1. amorphous In-Ga-Zn oxide (In:Ga:Zn = 5:1:6), O atom (bonded to 3 In at 2.05 to 2.14 Å), defect-free, quenched sample 2: r²SCAN with semicore states (remark: such values missed their lab check; a learned potential made the glass) ¹⁷O quadrupole coupling constant (C_Q) 3.40 MHz
2. amorphous In-Ga-Zn-O (In:Ga:Zn = 4:1:1), O atom (bonded to 4 In; 2.80 Å from the defect) at an O vacancy holding two H (charge +2; as one H on metal and a hydroxyl; the missing O was bonded to 4 In; nearest metals In at 2.1 Å, In at 2.2 Å, In at 2.3 Å, In at 2.7 Å and In at 3.6 Å): HSE06 on r²SCAN geometries (remark: such values missed their lab check; a learned potential made the glass; includes a lasting rearrangement of the glass; the sign means little, as η is near 1) ¹⁷O quadrupole coupling constant (C_Q) 4.10 MHz
3. gas-phase ion-pair formation e⁻ + BMe2(NHMe) → BMe2⁺ + NHMe⁻ + e⁻: CCSD(T)//ωB97X-D3(BJ) (remark: not checked against measurements) Eth (thermochemical, 0 K) 11.23 eV
4. wurtzite Al₀.₈₃Sc₀.₁₇N alloyed with Ga at 16.7% of the cation sites, stress-free, one quasi-random Al32Sc8Ga8N48 cell, uniform polarization reversal through the layered hexagonal structure: r2SCAN half of the polarisation reversal 2P_s along the c-axis 124.8 μC cm⁻²
5. Bi at the coincidence-site-lattice interface Cu(111)/bcc Ta(110), substituting on the most open Cu site, one solute atom per 0.78 nm², matched at 14:10 surface cells, rotated by 10.2°, Ta strained by 3.1% and -2.7%: r2SCAN (remark: not checked against measurements; an idealized interface, with no sites tried inside the Ta) impurity segregation energy with respect to the substitutional position in bulk Cu (negative = attractive) -0.64 eV
6. electron-impact ion-pair formation from gas-phase RhCl(OH) giving Rh(OH)⁺ and Cl⁻: r²SCAN-D4//ωB97X-D3(BJ) (remark: not checked against measurements; a ground state's spin is unsure) Eth (thermochemical, 0 K) 8.38 eV
7. gas-phase reaction Si(nPr)F3 → SiHF3 + propene: PBE0-D3(BJ) (remark: not checked against measurements) enthalpy of reaction at 298 K 145.2 kJ mol⁻¹, reaction entropy ΔSr (298 K, 1 bar) 162 J/(mol K)
8. anatase TiO₂ supercell of 16 formula units with 2 Ti replaced by In and 1 O vacancy, lowest arrangement found, stress-free, space group Pm: HSE06 on r²SCAN+rVV10 geometries (remark: not checked against measurements) calculated energy gap 3.81 eV